Simulation summary

## tetragonal Ti2NbCu12 [No. 87], at 15 gigapascals
v2-sregTM results
density of states within about 0.4 eV of the Fermi level: 0.523 states/eV per atom

## cubic NbMo15 [No. 221]
HSE results
density of states within about 0.4 eV of the Fermi level: 0.447 states/eV per atom
shear modulus (Hill average): 139.4 GPa
Young's modulus (Hill average): 359.5 GPa
elastic constant C11: 527.4 GPa
elastic constant C12: 162.2 GPa
elastic constant C44: 116.3 GPa